First-principles data

Ru (space group P63/mmc), Ta-O pair (Ta on Ru's site and interstitial O), 96-site supercell, 1.94 Å apart, sharing no host neighbours, O beside 3 Ru / RPBE on rescaled r2SCAN geometries (remark: not checked against measurements) / pair binding energy (positive when binding is favorable): 0.560 eV
Co (space group Fm-3m), C-O pair (interstitial C and interstitial O), 108-site supercell / r²SCAN (remark: not checked against measurements; r2SCAN overstates cobalt's moment) / binding energy (most stable structure identified, positive for attraction and negative for repulsion): 0.034 eV
AlRu (space group Pm-3m), substitutional Cu-Cu pair on Ru sites, CsCl prototype, 108 atoms in the defect-free supercell / PBEsol on rescaled r2SCAN geometries (remark: not checked against measurements) / binding energy (most stable structure identified, positive for attraction and negative for repulsion): 0.017 eV
one H atom on free-standing monolayer h-BN with a four-atom hole (one N and its three neighbours) whose 6 rim atoms each carry one H / RPBE-D3(0) on r2SCAN+rVV10 geometries (remark: barely checked against measurements) / Eb (most stable site, vs. free atom, positive when bound): 0.06 eV / deepest-site binding energy relative to ½ H2 (negative if favourable): 2.23 eV / change in adsorption energy from the pristine sheet to the deepest site, negative if more strongly bound: -0.01 eV
one H atom on suspended graphene containing a double vacancy with its 4 rim C atoms replaced by N / rev-vdW-DF2 on r2SCAN+rVV10 geometries (remark: barely checked against measurements) / Eb (most stable site, vs. free atom, positive when bound): 3.97 eV / deepest-site binding energy relative to ½ H2 (negative if favourable): -1.55 eV / change in adsorption energy from the pristine sheet to the deepest site, negative if more strongly bound: -3.03 eV
Cu (space group Fm-3m), Ag-P pair (Ag on Cu's site and P on Cu's site), 108-site supercell, 4.38 Å apart, on lattice sites 4.37 Å apart, sharing 2 host neighbours / RPBE on rescaled r2SCAN geometries (remark: the same calculation in r2SCAN missed its lab check on indium's pairs in Cu and Ag) / pair binding energy (positive when binding is favorable): 0.003 eV
Al2Cu (space group I4/mcm), interstitial O paired with Cl sitting off-centre in the Al vacancy, θ phase, 96-atom host supercell, pair separation 2.80 Å, 1 common host neighbor, Cl coordinated by 3 Al and O by 3 Al / PBEsol on rescaled r2SCAN geometries (remark: not checked against measurements; the lone Cl has another site of nearly the same energy; may include binding to the vacancy beside Cl; may not be converged with the k-mesh) / pair binding energy (positive when binding is favorable): -0.041 eV
AlNi (space group Pm-3m), Cl on one Ni site paired with O displaced from the center of a second, vacant Ni site, CsCl structure, 108-atom host supercell, relaxed distance 2.65 Å, ideal site distance 2.86 Å, 2 common host neighbors, O with 4 Al and 1 Ni neighbors / r²SCAN (remark: not checked against measurements; may include binding to the vacancy beside O; the interaction reaches far, so further shells and periodic images may matter) / pair binding energy (positive when binding is favorable): 0.635 eV
Ru adatom on a free-standing 1T-SnS2 monolayer containing a single top-layer S vacancy / RPBE on r2SCAN+rVV10 geometries (remark: the same calculation in r2SCAN+rVV10 missed its lab check; a lower state that displaces an atom of the sheet isn't counted) / Eb at the lowest-energy site, relative to the free atom (positive = bound): 5.64 eV / relative energy of the deepest site (zero: adatom on pristine sheet): -1.20 eV
Mo (space group Im-3m), pair of substitutional Cu and S atoms on the Mo sublattice, 108-site supercell, pair separation 4.59 Å, lattice-site separation 4.46 Å, 2 common host neighbors / r²SCAN (remark: this method missed its lab check on indium's pairs in Cu and Ag; may not be converged with the k-mesh) / pair binding energy (positive when binding is favorable): 0.009 eV
single F atom on freestanding 1L h-BN with one V_N defect, relaxed defect asymmetric between its two sides, one designated the upper / HSE06-D3(BJ) on r2SCAN+rVV10 geometries (remark: barely checked against measurements) / Eb (most stable site, vs. free atom, positive when bound): 6.59 eV / deepest-site binding energy relative to ½ F2 (negative if favourable): -5.83 eV / change in adsorption energy from the pristine sheet to the deepest site, negative if more strongly bound: -5.50 eV
single Hf atom on freestanding 1H-phase MoTe2 monolayer with two Te vacancies on opposite faces at nearest sites / r2SCAN+rVV10 (remark: this method missed its lab check; at its deepest site the atom has taken the place of one Mo, which it pushed off) / Eb at the lowest-energy site, relative to the free atom (positive = bound): 6.55 eV / formation energy at the most stable site, referenced to bulk Hf: 0.14 eV / relative energy of the deepest site (zero: adatom on pristine sheet): -4.41 eV
NiSi (space group Pnma), substitutional-interstitial As-H pair (As on the Si site), MnP prototype, 96 atoms in the defect-free supercell / RPBE on rescaled r2SCAN geometries (remark: not checked against measurements) / binding energy (most stable structure identified, positive for attraction and negative for repulsion): -0.003 eV
one Si atom on free-standing graphene with a trivacancy / RPBE-D3(0) on r2SCAN+rVV10 geometries (remark: barely checked against measurements) / Eb (most stable site, vs. free atom, positive when bound): 6.93 eV / change in adsorption energy from the pristine sheet to the deepest site, negative if more strongly bound: -6.50 eV
Ir (space group Fm-3m), C-F pair (interstitial C and F off-centre on a vacant Ir site), 108-site supercell / PBEsol on rescaled r2SCAN geometries (remark: not checked against measurements; may include binding to the vacancy beside F; the interaction reaches far, so further shells and periodic images may matter) / binding energy (most stable structure identified, positive for attraction and negative for repulsion): 1.472 eV
Al (space group Fm-3m), substitutional-interstitial Cu-N pair (Cu on the Al site), 108-site supercell, pair separation 3.38 Å, 2 common host neighbors, N coordinated by 4 Al / PBEsol on rescaled r2SCAN geometries (remark: not checked against measurements; may not be converged with the k-mesh) / pair binding energy (positive when binding is favorable): 0.012 eV